Calculated properties

When the reaction SiHOCH(CH2N(CH3)2)(CH3)* → SiOCH(CH2N(CH3)2)(CH3)* + H* on Ni/Si-terminated NiSi(010) (axes b < a < c) is calculated with harmonic transition-state theory on optB88-vdW//rev-vdW-DF2 (remark: the same calculation in rev-vdW-DF2 missed its lab check on barriers; the surface itself rearranges; the barrier may be too low, as DFT didn't follow the whole path), the log10 of the forward rate constant in s⁻¹ (200 °C) is 6.4, the log10 of the forward rate constant in s⁻¹ (300 °C) is 7.6, the log10 of the forward rate constant in s⁻¹ (400 °C) is 8.5 and the log10 of the backward rate constant in s⁻¹ (300 °C, per site at unit coverages) is 5.6.
We ran DFT-r2SCAN on Ge$_{i}$ migration in silicon (path: the lowest for long-range travel, charge 0) and found that its migration barrier is 0.43 eV.
We ran DFT-PBEsol on La/Al co-doped CaTiO$_{3}$ perovskite (2 La replacing Ca and 2 Al replacing Ti per 8 f.u.) (one quasi-random cell, stress-free, space group P1, pseudocubic axes a ≤ b ≤ c, single domain at 0 K and fixed strain) (remark: the same calculation in r2SCAN+rVV10 missed its lab check; the perovskite cell's tilts and polarity may come from its cation order; the cell is polar, so this may be a frozen ferroelectric's response; r2SCAN+rVV10 overestimates undoped CaTiO3's permittivity) and found that its lowest principal static permittivity is 80.1, its middle principal static permittivity is 94.0 and its highest principal static permittivity is 108.
We ran DFT-r2SCAN on an extra Cu atom in amorphous TiO2 (charge +1, mean over cells' lowest sites) (remark: this method missed its lab check; a learned potential made the glass) and found that its distance from Cu to its nearest atom is 1.90 Å.
We ran optB88-vdW//r2SCAN+rVV10 on the reaction [C6H17N2Si]* + Ru(EtCp)(NC4H4) → EtCp* + [C6H17N2Si]Ru(NC4H4)* (Ru(EtCp)(NC4H4) = (ethylcyclopentadienyl)(pyrrolyl)ruthenium) at a full inhibitor layer of bis(dimethylamino)dimethylsilane (bound by SiMe2(NMe2)2 → SiC6H17N2* + ½ H2; 1.9 per nm²) on clean ruthenium (0001) surface (1.57 nm² cell) (remark: not checked against measurements; from a constrained structure, not a true saddle) and found that its transition-state energy (relative to the separated reactants) is 3.22 eV and its activation barrier (from the adsorbed state) is 4.11 eV.
We ran LAK on MoAl$_{5}$ (No. 182) (r2SCAN structure) and found that its product ρλ of resistivity and mean free path (constant mean free path, along a) is 23.7 ×10⁻¹⁶ Ω m², its product ρλ of resistivity and mean free path (constant mean free path, along c) is 28.7 ×10⁻¹⁶ Ω m² and its product ρλ of resistivity and mean free path (constant mean free path, from the conductivity's mean over directions) is 25.2 ×10⁻¹⁶ Ω m².
When an isolated pair of neutral P and Ca atoms (lowest electronic state found, relative to the separate atoms) is calculated with scalar-relativistic Hartree-Fock (remark: not checked against measurements), the interaction energy (0.45 Å apart) is 952.4 eV, the interaction energy (0.5 Å apart) is 714.1 eV, the interaction energy (0.6 Å apart) is 434.4 eV, the interaction energy (0.7 Å apart) is 288.0 eV, the interaction energy (0.8 Å apart) is 195.8 eV and the interaction energy (0.9 Å apart) is 132.3 eV.
When Li2CdGe (Fm-3m) (r2SCAN structure) is calculated with DFT-HSE06 (remark: the lattice has imaginary phonons at 295 K in one or more functionals), the mean Fermi velocity is 10.7 ×10⁵ m/s.
We ran DFT-PBEsol on the Σ5 (430)/(100)[001] asymmetric tilt grain boundary in bcc Mo (remark: the same calculation in r2SCAN missed its lab check) and found that its grain boundary energy is 2.110 J/m².
When Zn(acac) adsorbed on Ir(111) (acac: acetylacetonate) is calculated with r2SCAN+rVV10//rev-vdW-DF2 (remark: the same calculation in rev-vdW-DF2 missed its lab check), the formation energy (against Zn(s), CH4(g), H2O(g) and H2(g)) is 3.62 eV.
When an O atom (bonded to 2 In and 1 Ga; 3.88 Å from the defect) at interstitial H (charge -1; as a hydroxyl; nearest metals Ga at 2.3 Å, Ga at 2.5 Å, Zn at 2.8 Å, In at 2.9 Å and In at 3.0 Å) in InGaZnO$_{4}$ in the amorphous state is calculated with HSE06 on r2SCAN geometries (remark: such values missed their lab check; a learned potential made the glass; it may ionize in a larger cell; metals trap two of the electrons, and in HSE06 such forms are almost never as stable as charge +1; includes a lasting rearrangement of the glass), the quadrupole coupling C_Q of ¹⁷O is 5.55 MHz.
We ran r2SCAN+rVV10 on Zr(NMe2)4 adsorbed on chlorinated monoclinic HfO2(-111), with 2.3 terminal Cl and 6.9 bridging Cl per nm² (coverage 0.76 per nm², intact) and found that its net Bader charge on the adsorbate is 0.05 e and its vacuum level shift on adsorption is -0.18 eV.
When a C atom (bonded to 3 H and C; one of 3 alike) of intact adsorbed GaEt3 on bare Cu(111) (coverage 1.14 per nm²) is calculated with r2SCAN ΔSCF on r2SCAN+rVV10 geometries (remark: not checked against measurements), the core-level C 1s binding-energy shift (relative to C bonded to 3 H and C in gaseous GaEt3, after adding the adsorbate-free surface's work function) is -1.51 eV, the initial-state part of the C 1s shift (relative to C bonded to 3 H and C in gaseous GaEt3, after adding the adsorbate-free surface's work function) is 0.68 eV and the final-state (screening) part of the C 1s shift (relative to C bonded to 3 H and C in gaseous GaEt3, after adding the adsorbate-free surface's work function) is -2.19 eV.
When the gas-phase reaction BiH2(NHMe) → BiH2 + NHMe is calculated with ωB97M(2)//PBE0-D3(BJ) (remark: not checked against measurements), the bond dissociation enthalpy at 298 K is 194.1 kJ/mol.
When ClF$_{3}$ on unpassivated, bare W(110) (coverage 0.88 per nm², reacted: split into Cl (on W) and 3 × F (on W), 3 Cl-F bonds opened) is calculated with vdW-DF2 (remark: the same calculation in r2SCAN+rVV10 missed its lab check), the reactive adsorption energy from the gas (negative if exothermic) is -12.39 eV.
When the gas-phase reaction SnMe3I → SnMe2I + Me is calculated with r2SCAN-D4//PBE0-D3(BJ), the bond dissociation enthalpy at 298 K is 255.7 kJ/mol.
We ran DFT-r2SCAN on F-doped amorphous In-Zn-O (one F_O, In:Zn = 1:5) (charge -1, as a fluoride ion, with two electrons trapped near it, with F bonded to Zn at 2.05 Å, In at 2.20 Å) (remark: a learned potential made the glass; in a larger cell the conduction band may take its electrons) and found that its highest harmonic wavenumber of the defect's atoms, with the host held is 298 cm-1 and its Bader charge of that F is -0.81 e.
We ran transition-state theory on r2SCAN+rVV10 on MoF6 adsorbed on a full inhibitor layer of butanal (bound by butanal → C4H7O* + ½ H2; 5.6 per nm²) on TiN (100), bare (1.78 nm² cell, gas at 10 Pa) (remark: not checked against measurements; it binds more strongly between the inhibitors; the adsorbed precursor is ionized, so this holds only at about one per cell; with estimated vibrations) and found that its log10 of the equilibrium fractional coverage by the intact molecule, ignoring reactions (400 °C) is -2.3.
We ran DFT-PBEsol on Ca-substituted m-phase Hf$_{0.5}$Zr$_{0.5}$O$_{2}$ (P21/c) with a Ca cation fraction of 3.12% and a compensating O-vacancy fraction of 1.56% (clamped to the polar phase's (001) plane at +2% biaxial strain, in its own lowest orientation, one quasi-random Zr16Hf15CaO63 cell) (remark: not checked against measurements) and found that its shortest edge of the pseudocubic cell is 5.140 Å, its middle edge of the pseudocubic cell is 5.142 Å and its longest edge of the pseudocubic cell is 5.350 Å.
We ran r2SCAN+rVV10 on the etch step *AlCl + HCl(g) → *AlCl-Cl + H (on 1 Cl) (HCl splitting its H-Cl bond) on chlorinated (0001) face of α-phase Al$_{2}$O$_{3}$ with surface densities of 5.1 nm⁻² for terminal Cl and 5.1 nm⁻² for μ-OH (1.37 nm² cell) and found that its zero-point correction to the activation barrier (from the adsorbed state) is -0.06 eV, its zero-point correction to the transition-state energy (relative to the separated reactants) is -0.02 eV and its zero-point correction to the adsorption energy before reaction is 0.04 eV.
When an F atom (in F5Mo; bonded to Mo, and to Ti of the surface; F-Mo 1.99 Å, F-surface Ti 2.12 Å) of reacted MoF6 (split into F5MoO (with O from the slab, on Ti) and F (on Ti)) on hydroxylated anatase TiO2(001), with 4.7 terminal OH per nm² (coverage 0.78 per nm²) is calculated with HSE06 ΔSCF on r2SCAN+rVV10 geometries (remark: its lab check passed, but had no case like this; the real surface's full reconstruction is left out; other products may be lower), the core-level F 1s binding energy (from the vacuum level of the adsorbate-free surface, calibrated to one measured line) is 691.68 eV.
When oxygen vacancy near the a-Al$_{2}$O$_{3}$/a-SiO$_{2}$ interface (0.9 Å into the amorphous SiO2 from interface 1, total charge 0, reaction: Si-Si + H2 → Si-H + H-Si) is calculated with DFT-r2SCAN (remark: one path at one site in one model; not checked against measurements), the forward barrier is 2.65 eV, the reverse barrier is 1.78 eV and the reaction energy (final less initial state) is 0.86 eV.
When the acid dissociation [NiF$_{3}$(H$_{2}$O)$_{3}$]⁻ ⇌ [NiF$_{3}$(OH)(H$_{2}$O)$_{2}$]²⁻ + H⁺ in aqueous solution is calculated with PBE0-D3(BJ)/SMD//B3LYP-D4 with no outer waters and a literature proton hydration energy (remark: the same calculation in ωB97M-V/SMD missed its lab check; the method's mean absolute error on like measurements is 4.1 log units; a species may have a lower form), the pKa at 25 °C is 17.8.
We ran RPBE on rescaled r2SCAN geometries on H trapped at a vacancy of Ti in TiAlN2 (I41/amd) (H next to 1 N, one Al atom moved from its own site to a site of Ti, including the vacancy's formation, H taken from H2 gas, removed Ti referred to the pure element) (remark: not checked against measurements) and found that its solution energy (without zero-point energy) is 2.57 eV and its solution energy (with zero-point energy from r2SCAN) is 2.74 eV.
When a N-on-Ga antisite defect in gallium nitride (net spin 1 μB at charge -1 and 2 μB at charge -2) is calculated with DFT-r2SCAN (remark: the spin is unsure; this method missed its lab check), the transition level above valence band (-1/-2) is 2.19 eV and the transition level below conduction band (-1/-2) is 0.18 eV.
When interstitial W in alpha-AlF3 (R-3c) (in the growth that favours it most, with chemical potentials relative to the elements of 0 eV for W) is calculated with r2SCAN with HSE06 band edges (remark: a lower state may be missing; not checked against measurements), the formation energy with Fermi level at valence band top (charge +1) is 3.63 eV and the formation energy with Fermi level at valence band top (charge -2) is 29.32 eV.
We ran rev-vdW-DF2 on the reaction 2 RuAl(s) + AlH(CH3)2(g) → Ru2Al3(s) + 1/4 C(s) + 7/4 CH4(g) (remark: this method missed its lab check, putting depositions too far uphill) and found that its electronic reaction energy is -2.38 eV, its reaction free energy with each gas at 1 bar (200 °C) is -2.33 eV, its reaction free energy with each gas at 1 bar (300 °C) is -2.35 eV and its reaction free energy with each gas at 1 bar (400 °C) is -2.35 eV.
When the H$_{3}$PO$_{4}$-assisted aqueous reaction Si(NH$_{2}$)$_{2}$(OH)-OSiH$_{3}$ + H2O (Si–O cleavage, Si oxynitride cluster model) (3 further explicit waters, etchant at 1 mol/L, associative path) is calculated with r2SCAN-D4/SMD//B3LYP-D4 (remark: this method missed its lab check), the Gibbs energy of the reactant complex relative to the separated reactants (25 °C) is -11.8 kJ/mol, the Gibbs energy of the first intermediate relative to the separated reactants (adduct, 25 °C) is -40.4 kJ/mol, the Gibbs energy of the second transition state relative to the separated reactants (H transfer, 25 °C) is -29.7 kJ/mol, the Gibbs energy of the second intermediate relative to the separated reactants (adduct, 25 °C) is -65.1 kJ/mol, the Gibbs energy of the third transition state relative to the separated reactants (Si-O forms, 25 °C) is -29.9 kJ/mol and the Gibbs energy of the third intermediate relative to the separated reactants (adduct, 25 °C) is -57.6 kJ/mol.
When one Cl atom filling a single Ir vacancy 2.3 Å beneath the Al/Ir-terminated (110) facet of IrAl (Cl relaxes off the site) is calculated with r2SCAN+rVV10 on rescaled rev-vdW-DF2 geometries (remark: the same calculation in rev-vdW-DF2 missed its lab check on pure metals; metastable, as the impurity lies over 1 eV lower away from the site), the substitution energy (Cl taken from gaseous HCl minus ½ H2, Ir returned to solid Ir) is 4.70 eV and the segregation energy (from the like site 4.4 Å deep, negative if this site is favored) is -1.18 eV.
We ran LAK on r2SCAN geometries on an O atom (bonded to 2 In, 1 Ga and 1 Zn at 1.91 to 2.54 Å) in a-InGaZnO (In:Ga:Zn = 2:2:1) (defect-free, quenched sample 3) (remark: such values missed their lab check; a learned potential made the glass) and found that its quadrupole coupling C_Q of ¹⁷O is 3.65 MHz.
We ran PBEsol ΔSCF on r2SCAN+rVV10 geometries on a C atom (in CO; bonded to O, and to Ti of the surface) of reacted CoCp(CO)2 (split into C5H5Co (on Si and Ti), CO (on Ti) and CO (on Si and Ti)) on bare, unpassivated (001) surface of the C54 polymorph of TiSi$_{2}$ (coverage 0.64 per nm²) (remark: not checked against measurements; the thin slab distorts; the surface is metastable, as it has a lower form; other products may be lower) and found that its core-level C 1s binding-energy shift (relative to C bonded to O and Co in gaseous CoCp(CO)2, after adding the adsorbate-free surface's work function) is -3.57 eV.
We ran ωB97M-V//ωB97X-D3(BJ) on the gas-phase dissociation OMCTS → C7H21O4Si4 (SMILES C[Si]1O[Si](C)(C)O[Si](C)(C)O[Si](C)(C)O1) + CH3 (parent molecule: octamethylcyclotetrasiloxane) (remark: not checked against measurements) and found that its bond dissociation energy at 0 K is 4.20 eV.